DFT results

Formula; Symmetry; Theory; K_0 [GPa]
Hf4 Sc1; #87; PET-OMAD-S (machine-learned potential); 100
MnSi2; P4/mmm; DFT-PBEsol; 187